- a-Al2O3 with an OH site density of 7.2 sites/nm², reaction O-H* + Hf(NMe2)4 → O-Hf(NMe2)3* + HNMe2 (Hf(NMe2)4 = tetrakis(dimethylamido)hafnium) at a full inhibitor layer of aniline (bound by aniline + OH* → C6H6N* + H2O; 4.5 per nm²), simulation cell cross-section 1.11 nm²: r2SCAN+rVV10 (remark: not checked against measurements; from a constrained structure, not a true saddle; one patch of a glass that a learned potential made; the slab has a lower form) transition-state energy (relative to the separated reactants) 9.33 eV, activation barrier (from the adsorbed state) 10.04 eV